Computed values

bare Cu(111) slab, reaction [C5H7O2]* + HfCp(NMe2)3 → NMe2* + [C5H7O2]Hf(C5H5)(NMe2)2* (HfCp(NMe2)3 = (cyclopentadienyl)tris(dimethylamido)hafnium) at a full inhibitor layer of acetylacetone (enol) (bound by Hacac → C5H7O2* + ½ H2; 2.7 per nm²), 1.48 nm² cell by r2SCAN+rVV10 (remark: an unconfirmed saddle) -> reacting Hf-O distance at the transition state 2.12 Å, reacting Hf-N distance at the transition state 3.07 Å, reacting N-Cu distance at the transition state 2.01 Å
H diffusion along the coincidence interface of Ru(0001) with Ti-terminated TiN(111), matched at 16:13 surface cells, rotated by 13.9°, TiN strained by 0.3% and 0.3% by DFT (PBEsol) (remark: the same calculation in r2SCAN missed its lab check; an idealized interface) -> segregation energy from its most stable site in bulk Ru (negative if bound) -0.50 eV
model SiOCH: methylated a-SiO2, 2.8 Si-CH3 nm⁻², 1.4 OH nm⁻², inhibitor layer of hexamethyldisilazane (bound by SiMe3(NHSiMe3) + H* → SiC3H9* + SiC3H11N), 1.45 nm² cell by rev-vdW-DF2//r2SCAN+rVV10 (remark: r2SCAN+rVV10 missed its lab check on layers' densities and losses; another form might fill its gaps; one patch of a glass that a learned potential made; the slab may have a lower form) -> saturation coverage (until sites run out or further molecules gain over 0.5 eV less than the first) 0.7 molecules per nm²
initially bare Si0.5Ge0.5(100), with buckled dimers (p(2×2)), after adsorbing 6.5 Br per nm², 1.23 nm² cell by r2SCAN+rVV10 (remark: one random arrangement of the alloy) -> mean Bader charge before the modification (surface Ge bonded to 1 Br of the added atoms) 0.03 e, mean Bader charge after the modification (surface Ge bonded to 1 Br of the added atoms) 0.26 e, mean length of the intact back bonds to Ge, Si before the modification (surface Ge bonded to 1 Br of the added atoms) 2.488 Å, mean length of the intact back bonds to Ge, Si after the modification (surface Ge bonded to 1 Br of the added atoms) 2.439 Å
the aqueous reaction HF + H10N6OSi4 (SMILES O[Si]12N[SiH]3N[SiH](N[SiH](N3)N1)N2) → H11FN6OSi4 (SMILES N[SiH]1N[SiH]2N[SiH](N1)N[Si](O)(F)N2), undissociated molecules at 1 mol/L in pure water, no explicit solvent by LC-ωPBE-D3(BJ)/SMD//B3LYP-D4 (remark: checked against only a few measurements; the continuum hydrates HF too weakly) -> Gibbs energy of reaction at 25 °C -120.7 kJ/mol
monoclinic ZrO2 (P21/c), Fe on Zr's site, charge -1, spin 5/2, about C1 symmetry, nucleus: O with 3 Zr at 2.12 to 2.20 Å and 1 Fe at 2.34 Å, 2.34 Å from the atom with the most spin by r2SCAN on HSE06 geometries (remark: in a test radical the isotropic part was over 25% off the all-electron value) -> isotropic ¹⁷O hyperfine coupling a -7.07 MHz, axial ¹⁷O hyperfine coupling b (A∥ = a + 2b) -1.82 MHz
Si(001) 2×1 surface, H-terminated away from the reaction site, with one P atom in the nearest top-layer site of the same kind not bonded to the reaction site, reaction SiH2Cl2(g) → SiH2Cl* + Cl* (dissociative adsorption) at the two atoms of one dimer (bare Si and bare Si), no H on P, 2.36 nm² cell by transition-state theory on r2SCAN+rVV10 (remark: this method missed its lab check on barriers) -> log10 of the rate of crossing the barrier in s⁻¹ (from the gas at 1 Torr, per free site, 400 °C) 3.2, log10 of the rate of crossing the barrier in s⁻¹ (from the gas at 1 Torr, per free site, 600 °C) 2.8, log10 of the rate of crossing the barrier in s⁻¹ (from the gas at 1 Torr, per free site, 800 °C) 2.6, log10 of the rate of crossing the barrier in s⁻¹ (from the gas at 1 Torr, per free site, 1000 °C) 2.5, log10 of the rate constant of crossing the barrier in s⁻¹ (from the adsorbed state, 400 °C) 11.4, log10 of the rate constant of crossing the barrier in s⁻¹ (from the adsorbed state, 600 °C) 11.5
alpha-Ga2O3 (R-3c), interstitial Co by r2SCAN meta-GGA (remark: this charge state isn't settled) -> Bader charge of the Co atom (defect charge +2) 1.26 e
Ta(NMe2)5 adsorbed on TiN(111), with a full layer of O in the places of the next N, and H on one O in three, coverage 0.62 per nm², intact by r2SCAN+rVV10 (remark: an idealized termination; at best metastable, as a reacted form is lower in r2SCAN+rVV10) -> net Bader charge on the adsorbate 0.08 e, work function change on adsorption -0.44 eV
gaseous Pt(PF3)3, name: tris(trifluorophosphine)platinum by ωB97M-V without VV10//ωB97X-D3(BJ) (remark: not checked against measurements) -> mean static electronic polarizability 16.1 Å³
TaSi2 thermal ALD with alternating TaBr5 and SiH2Cl2 pulses, TaBr5 first, on Si-terminated TaSi2(10-12), doses: 10 Pa for 2 s then 100 Pa for 10 s, with 5 s purges by a mean-field microkinetic model on optB88-vdW//rev-vdW-DF2 (worse than guessing on published processes) (remark: this model missed its lab check; some by-products' volatility is assumed; no growth of TaSi2; that may be false, as this functional puts deposition too far uphill; the outcome rests on a by-product's vapour pressure, which is very unsure) -> net Si growth per cycle (200 °C) 0.0072 atoms/nm², net Ta growth per cycle (200 °C) 0.00 atoms/nm²
IGZO (#160), Cr_Ga center, ordered model, charge +1, 2 unpaired electrons by DFT (PBEsol) -> distance from Cr to O (the 3 nearest O) 1.80 Å, stretching force constant between Cr and O (the 3 nearest O) 14.6 eV/Å², distance from Cr to O (the 4th nearest O) 1.93 Å, stretching force constant between Cr and O (the 4th nearest O) 3.6 eV/Å², distance from Cr to O (the 5th nearest O) 1.97 Å, stretching force constant between Cr and O (the 5th nearest O) 3.3 eV/Å²